{"compound": "YbAg2", "space_group": "I4/mmm", "method": "DFT (r2SCAN)", "L*": 79, "a*": 8, "colour coordinate b*": 8, "CIE 1976 a,b chroma": 12}
{"compound": "Ag4Al", "space_group": "P2_13", "method": "DFT (r2SCAN)", "L*": 87, "a*": -1, "colour coordinate b*": -1, "CIE 1976 a,b chroma": 1}
{"compound": "Y2Pd3ZnGa4", "space_group": "P-4m2", "method": "DFT (r2SCAN)", "L*": 81, "a*": 3, "colour coordinate b*": 16, "CIE 1976 a,b chroma": 16}
{"compound": "BaNb2As2", "space_group": "I4/mmm", "method": "DFT (r2SCAN)", "L*": 69, "a*": -1, "colour coordinate b*": -8, "CIE 1976 a,b chroma": 8}
{"compound": "Zn4In2Ga5", "space_group": "C2/m", "method": "DFT (r2SCAN)", "L*": 92, "a*": 0.00, "colour coordinate b*": 0.00, "CIE 1976 a,b chroma": 0.00}
{"compound": "Nb2MnPd", "space_group": "P4/mmm", "method": "DFT (r2SCAN)", "L*": 82, "a*": 1, "colour coordinate b*": 2, "CIE 1976 a,b chroma": 2}
{"compound": "BaHf3N4", "space_group": "P63/mmc", "method": "DFT (r2SCAN)", "L*": 66, "a*": 34, "colour coordinate b*": 44, "CIE 1976 a,b chroma": 56}
{"compound": "WNi4Ru", "space_group": "F-43m", "method": "DFT (r2SCAN)", "L*": 85, "a*": 1, "colour coordinate b*": 2, "CIE 1976 a,b chroma": 2}
{"compound": "RhPd2", "space_group": "Immm", "method": "DFT (r2SCAN)", "L*": 88, "a*": 1, "colour coordinate b*": 2, "CIE 1976 a,b chroma": 2}
{"compound": "YMg4Pt", "space_group": "Pmma", "method": "DFT (r2SCAN)", "L*": 85, "a*": 0.00, "colour coordinate b*": 4, "CIE 1976 a,b chroma": 4}
{"compound": "RuRh2PtGa4", "space_group": "R-3m", "method": "DFT (r2SCAN)", "L*": 77, "a*": 2, "colour coordinate b*": 5, "CIE 1976 a,b chroma": 6}
{"compound": "Yb3SbBr3", "space_group": "Pm-3m", "method": "r2SCAN+rVV10", "L*": 53, "a*": -3, "colour coordinate b*": 2, "CIE 1976 a,b chroma": 4}
{"compound": "Y2Cu2Zn", "space_group": "Immm", "method": "DFT (r2SCAN)", "L*": 85, "a*": -3, "colour coordinate b*": 14, "CIE 1976 a,b chroma": 14}
{"compound": "Ti3InC2", "space_group": "P63/mmc", "method": "DFT (r2SCAN)", "L*": 75, "a*": 4, "colour coordinate b*": -2, "CIE 1976 a,b chroma": 4}
{"compound": "MgZr2Rh3", "space_group": "P4/mmm", "method": "DFT (r2SCAN)", "L*": 71, "a*": 6, "colour coordinate b*": 2, "CIE 1976 a,b chroma": 6}
{"compound": "MgZr3", "space_group": "Pmmn", "method": "DFT (r2SCAN)", "L*": 81, "a*": -1, "colour coordinate b*": 1, "CIE 1976 a,b chroma": 2}
{"compound": "Zr4InBiN2", "space_group": "P-6m2", "method": "DFT (r2SCAN)", "L*": 81, "a*": 1, "colour coordinate b*": 5, "CIE 1976 a,b chroma": 6}
{"compound": "Sc5Rh4Cu", "space_group": "P4/mmm", "method": "DFT (r2SCAN)", "L*": 73, "a*": 8, "colour coordinate b*": 18, "CIE 1976 a,b chroma": 20}
{"compound": "Pt4ZnAl3", "space_group": "I4/mmm", "method": "DFT (r2SCAN)", "L*": 73, "a*": 3, "colour coordinate b*": 0.00, "CIE 1976 a,b chroma": 3}
{"compound": "Sm3Cu4Ge4", "space_group": "Immm", "method": "DFT (r2SCAN)", "L*": 73, "a*": 2, "colour coordinate b*": -2, "CIE 1976 a,b chroma": 3}
{"compound": "Ag2Ga6Al", "space_group": "P-6m2", "method": "DFT (r2SCAN)", "L*": 97, "a*": -1, "colour coordinate b*": -1, "CIE 1976 a,b chroma": 1}
{"compound": "Zr2AlN", "space_group": "R-3m", "method": "DFT (r2SCAN)", "L*": 79, "a*": -1, "colour coordinate b*": 1, "CIE 1976 a,b chroma": 1}
{"compound": "KHf4CN4", "space_group": "R-3m", "method": "DFT (r2SCAN)", "L*": 58, "a*": 2, "colour coordinate b*": 8, "CIE 1976 a,b chroma": 9}
{"compound": "Mg3PdIn2", "space_group": "Cmmm", "method": "DFT (r2SCAN)", "L*": 92, "a*": -1, "colour coordinate b*": 4, "CIE 1976 a,b chroma": 4}